{"formula": "CaZrTeO6", "sg": "P312, #149", "xc": "r2SCAN", "formation enthalpy [eV/atom]": -2.51}
{"formula": "NaMgN", "sg": "P-421m", "xc": "r2SCAN", "atomic volume [Å³/atom]": 13.5}
{"formula": "NiV3S6", "sg": "C2/m, #12", "xc": "r2SCAN", "max. atomic moment [μB]": 1.66, "magnetic polarization J [T]": 0.00, "absolute DOS spin polarization at EF [%]": 0.0}
{"formula": "Mn7Fe2Sb8", "sg": "Cm, #8", "xc": "r2SCAN", "crystal density [g/cc]": 7.02, "energy relative to the most stable decomposition products [meV atom⁻¹]": 69, "cohesive energy (E_coh) [eV/atom]": 3.20, "N(EF) [per eV per atom]": 0.49}